Computed values

| Crystal | Space group | System | Theory | Remark | Phonon frequency at 50% thermal conductivity accumulation [THz] | Phonon MFP Λ at κ_cum/κ_L = 50% [nm] |
|---|---|---|---|---|---|---|
| AlSb | F-43m | C on Al's site, charge -1, no free-carrier scattering, 1e20 defects/cm³, 300 K, relaxation-time approximation | PBEsol (partly with r²SCAN force constants) + T-matrix and Boltzmann transport | the same calculation in r2SCAN missed its lab check on dopants that give free carriers; the defect's scattering is probably a little low; from a small supercell, whose images affect the defect strongly | 1.2 | 300 |
| diamond cubic Si | - | Al(i) center, defect charge +2, spin moment 1 μ_B, 1×10²⁰ defects per cm³, 300 K, BTE-RTA, phonon-electron scattering not included | r²SCAN + T-matrix and Boltzmann transport | this method missed its lab check on dopants that give free carriers; leaves out scattering by the defect's spin or reorientation | 1.9 | 1200 |
| 3C-SiC | F-43m | Cr(C) center, Q = +2 e, N_unpaired = 2, Cr shifted off the lattice site (quasi-interstitial with adjacent vacancy), free-carrier scattering omitted, N_defect = 1 x 10^20 cm^-3, at 300 K within the RTA | r²SCAN + T-matrix and Boltzmann transport | this method missed its lab check on dopants that give free carriers; the defect's scattering is probably a little low; leaves out scattering by the defect's spin or reorientation; may not be converged in the phonon mesh; rough, as a distortion around the defect is nearly unstable; the force constants are rough | 1.7 | 2700 |
| ZnTe | F-43m | C on Te's site, charge -2, no free-carrier scattering, 1e20 defects/cm³, 300 K, relaxation-time approximation | PBEsol (partly with r²SCAN force constants) + T-matrix and Boltzmann transport | the same calculation in r2SCAN missed its lab check on dopants that give free carriers; the defect's scattering is probably a little low | 0.88 | 440 |